Computed values

HSE run on ordered Hf0.5Zr0.5O2 [No. 7], (N_O–Ta_Hf) defect complex, polar orthorhombic phase, Hf and Zr in alternate (001) planes, charge -1, spin 1/2, on the O site with 2 Hf and 2 Zr at a mean 2.19 Å, about C1 symmetry, nucleus: Ta with 1 N at 2.03 Å and 6 O at 2.06 to 2.35 Å, part of the defect and with the most spin (remark: transition-metal guests' couplings missed their lab check; much of the isotropic part may be the PAW potential's error; the PAW potential made test molecules' isotropic parts too large; the orbital term is left out, and may be large; the isotropic part lacks core polarization; in a test radical the isotropic part was over 25% off the all-electron value) finished: isotropic part a_iso of the ¹⁸¹Ta hyperfine tensor = -421 MHz